Computed values

[DFT-PBE] (10-10) NiAs-type NiBi surface, 10.9-Å-thick slab: density of states within about 0.2 eV of the Fermi energy = 0.736 states/eV per atom
[DFT-PBEsol] CoCu (P-3m1): density of states within about 0.2 eV of the Fermi energy = 0.578 states/eV per atom, mean Fermi velocity ⟨vF⟩ = 4.476 10⁵ m/s, spin polarization around the Fermi energy = -44.21 %, arithmetic mean of the Voigt and Reuss shear moduli = 79.55 GPa, modulus of elasticity (Hill average) = 209.9 GPa, elastic stiffness constant C11 = 323.1 GPa
[DFT-r2SCAN] HfSi, (100) slab, approx. thickness 14 Å, Pd instead of the outermost Hf: density of states within about 0.2 eV of the Fermi energy = 0.376 states/eV per atom
[DFT-PBEsol] (11-20) trigonal Ni₂AuInBi surface (P3m1), 8.7-Å-thick slab: density of states within about 0.2 eV of the Fermi energy = 0.544 states/eV per atom
[optB88-vdW] (001) epsilon-Ag₃Sn surface, 10.5-Å-thick slab: density of states within about 0.2 eV of the Fermi energy = 0.308 states/eV per atom
[DFT-PBEsol] ScPdZnAl (F-43m), (110) surface, 11.3 Å film: density of states within about 0.2 eV of the Fermi energy = 0.531 states/eV per atom
[PBEsol+D3(BJ)] (100) tetragonal BaAl₄ surface (I4/mmm), 6.8-Å-thick slab: density of states within about 0.2 eV of the Fermi energy = 0.627 states/eV per atom
[DFT-r2SCAN] (010) orthorhombic NbW₂MoSi₈ surface (Cmmm), 11.9-Å-thick slab: density of states within about 0.2 eV of the Fermi energy = 0.384 states/eV per atom